DFT results

Formula	Case	Theory	Remark	Nuclear quadrupole interaction constant C_Q(¹¹⁵In) [MHz]
InGaZnO4 in the amorphous state	In atom (bonded to 6 O; to 5 O without the defect; 3.73 Å from the defect) at interstitial H (charge +1; as a hydroxyl; nearest metals Ga at 2.4 Å, Zn at 2.4 Å, Zn at 2.5 Å, Zn at 2.8 Å and Ga at 2.9 Å)	HSE06 on r2SCAN geometries	such values missed their lab check, which had only other elements; a learned potential made the glass	336